DFT results

| Crystal | Symmetry | Case | Method | Remark | γ_surf [J/m²] |
|---|---|---|---|---|---|
| AgInCr4S8 thiospinel(3 1 1) surface | - | - | r2SCAN meta-GGA | - | 0.75 |
| cubic ZrNbFe4(1 0 0) surface | F-43m | - | r²SCAN+rVV10 | - | 2.88 |
| tetragonal Ag2MgSiTe4(1 1 0) surface | I-4 | - | r²SCAN+rVV10 | - | 0.52 |
| orthorhombic SmCoSi2(0 6 1) surface | Cmcm | NM calculation | r2SCAN meta-GGA | - | 1.63 |
| Mn2TiSi | P4/mmm | (111) surface | r2SCAN meta-GGA | - | 1.79 |
| LiO2 | Cccm | (111) surface | r2SCAN meta-GGA | - | 0.38 |
| K3(TeO3)I | P3 | (01-12) surface | r2SCAN meta-GGA | - | 0.16 |
| hexagonal KCuTe(11-23) surface | P63/mmc | - | r2SCAN meta-GGA | - | 0.37 |
| MoO2I2 | C2/c | (010) surface | r²SCAN+D4 | - | 0.20 |
| monoclinic La2Co3O7(0 1 1) surface | P21 | - | r2SCAN meta-GGA | - | 1.02 |
| Mn4Ir3Al | P4/mmm | (104) surface | r2SCAN meta-GGA | - | 2.13 |
| monoclinic Zr2P4O11F6(0 0 1) surface | P21/m | - | r²SCAN+rVV10 | - | 0.09 |
| orthorhombic SnNbO3F(1 0 0) surface | Pna21 | - | r2SCAN meta-GGA | perhaps lowered by a distortion | 0.29 |
| tetragonal ZnIr2W2O10(1 1 2) surface | P42/mnm | - | r2SCAN meta-GGA | - | 1.37 |
| tetragonal MnInAs(0 0 1) surface | P4/nmm | - | r2SCAN meta-GGA | - | 0.10 |
| orthorhombic Be3Zn3P4(0 1 1) surface | Pmm2 | - | r2SCAN meta-GGA | - | 0.55 |
| hexagonal ScOs2BC2(10-13) surface | P63/mmc | - | r2SCAN meta-GGA | - | 2.15 |
| cubic ZrNi4Ag(2 1 1) surface | F-43m | NM calculation | r2SCAN meta-GGA | - | 2.37 |
| cubic ScMnNi4(1 1 1) surface | F-43m | - | r2SCAN meta-GGA | - | 2.15 |
| monoclinic V2Mn3C3(1 1 1) surface | C2/m | - | r2SCAN meta-GGA | - | 1.67 |
| NiSi(BO3)2 | R-3 | (10-14) surface | r2SCAN meta-GGA | - | 0.97 |
| tetragonal magnesium telluride (MgTe) | P4/nmm | (0 0 1) facet | r²SCAN+rVV10 | - | 0.13 |
| monoclinic Ag2TeS3(0 2 1) surface | Cc | - | r²SCAN+rVV10 | - | 0.40 |
| orthorhombic CoNiAs(1 0 2) surface | Amm2 | - | r2SCAN meta-GGA | - | 1.03 |
| monoclinic HfTi2Mn8Zn(1 1 0) surface | Cm | - | r2SCAN meta-GGA | - | 1.82 |
| monoclinic Pd4P(0 1 1) surface | Pm | - | r2SCAN meta-GGA | - | 1.29 |
| triclinic Rb6PbMgSc4S12(0 3 -2) surface | P-1 | - | r2SCAN meta-GGA | - | 0.27 |
| LiLaY2TiO7 | P21 | (111) surface | r2SCAN meta-GGA | - | 1.03 |
| triclinic Ca2TiReO6(0 1 2) surface | P-1 | - | r2SCAN meta-GGA | - | 1.19 |
| tetragonal Li6Mn2ON2S(0 0 1) surface | P4bm | - | r2SCAN meta-GGA | may be polar | 0.82 |
| triclinic TiTaS6(1 0 1) surface | P-1 | - | r2SCAN meta-GGA | - | 0.19 |
| orthorhombic InGaSnGe2Te(0 1 3) surface | Pmma | - | r²SCAN+rVV10 | - | 0.75 |